crystal & symmetry & case & method & result \\
\hline
Rb3(B12H12)Br & R-3m & - & r²SCAN & Pugh's ratio B/G 1.54; longitudinal speed of sound 3.67 km/s; speed of sound (transverse waves) 2.16 km/s; Debye sound velocity v_D 2.40 km/s; characteristic Debye temperature Θ 310 K; minimum lattice thermal conductivity 0.84 W m⁻¹ K⁻¹ \\
NpAcRb2Te4 & P2/m & - & r2SCAN+rVV10 & net magnetization 0.00 Bohr magnetons per atom \\
BaMg3Ag & P63/mmc & - & r²SCAN & mass per unit volume 3.73 g/cm3 \\
Al3AgGd2 & R-3m & Gd-155 Moessbauer spectrometry & r²SCAN & isomer shift δ at the Gd site referred to a source embedded in SmPd3 0.37 mm/s; Mössbauer quadrupole coupling of gadolinium 3.27 mm/s; zz component of the Gd electric-field-gradient tensor in its principal axis system 7.43 ×10²¹ V/m²; (V_xx − V_yy)/V_zz at the Gd site 0.00 \\
Cs2GaSb2 & Pnma & - & HSE06 & calculated band gap E_g 1.51 eV \\
C7H7BrN2O & P2_1 & - & r2SCAN with spin–orbit coupling & valence-band spin splitting 0.00 meV; SOC-induced conduction-band spin splitting 0.00 meV \\
NbTl2Cl6 & I4/mmm & - & r2SCAN+rVV10 & highest spin moment in any atom-centred sphere 0.61 μ_B \\
Ag3Cl2F3 & Cm & - & r²SCAN & formation energy -0.98 eV/atom \\
Pt2NiCo & Cmmm & - & r²SCAN & unscreened Drude plasma frequency ħω_p 6.46 eV; lowest of the three principal unscreened plasma energies 6.07 eV; lowest-energy plasmon 22.73 eV; −ε_1/ε_2 at 633 nm 0.39; solar-weighted absorptance of an optically thick sample 31 %; visible light transmittance of a 10 nm film 18 % \\
Al2Pd5La & Immm & - & r²SCAN & CIE L* 80; a* value -1; colour coordinate b* -1; C* 2 \\
IrNiZr2 & P2_1/m & - & r²SCAN & electronic density of states at the Fermi level N(E_F) 0.75 per eV per atom \\
Rh4NiTi5 & P4/mmm & - & r²SCAN & logarithmic volume derivative of the magnetic moment 2.24; bulk modulus 194 GPa \\